Computed values

Crystal & Symmetry & System & Method & Remark & net magnetic moment of the simulation cell (spin only) [μ_B] & Largest on-site spin moment [μ_B] \\
\hline
barium tungsten oxide Ba$_2$WO$_5$ & #62 & Li$_{W}$ defect, on 1 of 4 sublattice sites & DFT (r2SCAN) & - & 1 & 0.372 \\
SiBiTe3 & - & neutral Si-on-Bi antisite in a sheet, 30-atom cell & DFT (LDA) & doubtful & 0.498 & 0.112 \\